First-principles data

compound; space group; system; functional; remark; surface energy [J/m2]
TiTa₂Nb₆ (001); No. 12; 15.1-Å-thick slab; r²SCAN; -; 2.68
HfZrAg (100); No. 129; 4.6-Å-thick slab; PBEsol; -; 1.82
PbHfO₃ (110); No. 12; 7.5-Å-thick slab; PBEsol; -; 0.57
Co₄NiAl₅ (110); No. 123; 8.0-Å-thick slab; HSE06; doubtful: it includes the strain energy of another functional's geometry; 2.28
Cs₂RbI₃ (100); No. 71; 10.6-Å-thick slab; PBEsol; -; 0.16
Ag3Cu2; P4/mmm; (110) surface, 8.0 Å film; EAM (force field); -; 1.04
Y2Cu2Ga; Cmmm; (110) surface, 3.9 Å film; PET-OMat-S (machine-learned potential); -; 1.22
UPd₂Ge₂ (100); No. 139; 6.1-Å-thick slab; MACE-MPA-0 (machine-learned potential); not the ground state; 1.21
Ag₄Sn₂Se₅ (101̄1); No. 166; 7.2-Å-thick slab; PBEsol; -; 0.18
TiNbSi₄ (110); No. 22; 4.1-Å-thick slab; r²SCAN; doubtful: it includes the strain energy of another functional's geometry; 1.99
Mo₃N₂ (101̄1); No. 166; 7.3-Å-thick slab; HSE12s; doubtful: it includes the strain energy of another functional's geometry; 2.93
InAl₄PAs₄ (010); No. 8; 6.1-Å-thick slab; r²SCAN; -; 0.87